Computed values

| Formula | Space group | Theory | Theoretical bandgap energy [eV] |
|---|---|---|---|
| Al1 As1 In1 P1 | #25 | HSE | 1.8 |
| Nb1 Si1 Ti1 | #107 | GGA-PBEsol | 0.0 |